First-principles data

According to r²SCAN, Y2MgIr4Sn3 in P-4m2 has a spectral reflectance R(λ) at 450 nm of 47 %, a spectral reflectance R(λ) at 550 nm of 50 %, a spectral reflectance R(λ) at 633 nm of 47 % and a spectral reflectance R(λ) at 650 nm of 47 %.

At the r²SCAN level, Zn$_5$Rh$_4$Ge in C2/m shows a spectral reflectance R(λ) at 450 nm of 48 %, a spectral reflectance R(λ) at 550 nm of 53 %, a spectral reflectance R(λ) at 633 nm of 55 % and a spectral reflectance R(λ) at 650 nm of 55 %.

According to r²SCAN, GaRu$_2$La$_5$ in I4/mcm has a spectral reflectance R(λ) at 450 nm of 59 %, a spectral reflectance R(λ) at 550 nm of 62 %, a spectral reflectance R(λ) at 633 nm of 64 % and a spectral reflectance R(λ) at 650 nm of 64 %.

According to r²SCAN, TbAl₂Si₂ in No. 164 has a spectral reflectance R(λ) at 450 nm of 48 %, a spectral reflectance R(λ) at 550 nm of 46 %, a spectral reflectance R(λ) at 633 nm of 45 % and a spectral reflectance R(λ) at 650 nm of 45 %.

At the r²SCAN level, La3Cu2Sn4 in C2/m shows a spectral reflectance R(λ) at 450 nm of 50 %, a spectral reflectance R(λ) at 550 nm of 49 %, a spectral reflectance R(λ) at 633 nm of 53 % and a spectral reflectance R(λ) at 650 nm of 53 %.

According to r²SCAN, Sn$_4$Ga$_4$Sr$_3$ in Immm has a spectral reflectance R(λ) at 450 nm of 54 %, a spectral reflectance R(λ) at 550 nm of 51 %, a spectral reflectance R(λ) at 633 nm of 49 % and a spectral reflectance R(λ) at 650 nm of 48 %.

At the r²SCAN level, BaPt4Ge4 in I4/m shows a spectral reflectance R(λ) at 450 nm of 50 %, a spectral reflectance R(λ) at 550 nm of 50 %, a spectral reflectance R(λ) at 633 nm of 46 % and a spectral reflectance R(λ) at 650 nm of 46 %.

At the r²SCAN level, Au$_2$AgLa in Fm$\bar{3}$m shows a spectral reflectance R(λ) at 450 nm of 52 %, a spectral reflectance R(λ) at 550 nm of 58 %, a spectral reflectance R(λ) at 633 nm of 55 % and a spectral reflectance R(λ) at 650 nm of 58 %.

At the r²SCAN level, Al$_9$PtBa in P6$_3$/mmc shows a spectral reflectance R(λ) at 450 nm of 66 %, a spectral reflectance R(λ) at 550 nm of 65 %, a spectral reflectance R(λ) at 633 nm of 66 % and a spectral reflectance R(λ) at 650 nm of 66 %.

At the r²SCAN level, Zr$_2$SbS in R3m shows a spectral reflectance R(λ) at 450 nm of 51 %, a spectral reflectance R(λ) at 550 nm of 55 %, a spectral reflectance R(λ) at 633 nm of 54 % and a spectral reflectance R(λ) at 650 nm of 54 %.

According to r²SCAN, PtBiS in P2$_1$3 has a spectral reflectance R(λ) at 450 nm of 44 %, a spectral reflectance R(λ) at 550 nm of 47 %, a spectral reflectance R(λ) at 633 nm of 48 % and a spectral reflectance R(λ) at 650 nm of 48 %.

According to r²SCAN, Al$_3$ZnAg$_4$La$_2$ in P$\bar{4}$m2 has a spectral reflectance R(λ) at 450 nm of 55 %, a spectral reflectance R(λ) at 550 nm of 57 %, a spectral reflectance R(λ) at 633 nm of 58 % and a spectral reflectance R(λ) at 650 nm of 57 %.

According to r²SCAN+rVV10, In$_4$SbAs$_3$ in P$\bar{4}$3m has a spectral reflectance R(λ) at 450 nm of 36 %, a spectral reflectance R(λ) at 550 nm of 38 %, a spectral reflectance R(λ) at 633 nm of 41 % and a spectral reflectance R(λ) at 650 nm of 41 %.

According to r²SCAN, Fe$_2$Mo$_2$Y in I4/mmm has a spectral reflectance R(λ) at 450 nm of 60 %, a spectral reflectance R(λ) at 550 nm of 59 %, a spectral reflectance R(λ) at 633 nm of 54 % and a spectral reflectance R(λ) at 650 nm of 53 %.

At the r²SCAN level, SnGaSc$_4$C$_2$ in P$\bar{6}$m2 shows a spectral reflectance R(λ) at 450 nm of 40 %, a spectral reflectance R(λ) at 550 nm of 53 %, a spectral reflectance R(λ) at 633 nm of 55 % and a spectral reflectance R(λ) at 650 nm of 55 %.

According to r²SCAN, NbTaZr$_2$Ge$_2$ in Immm has a spectral reflectance R(λ) at 450 nm of 49 %, a spectral reflectance R(λ) at 550 nm of 57 %, a spectral reflectance R(λ) at 633 nm of 53 % and a spectral reflectance R(λ) at 650 nm of 53 %.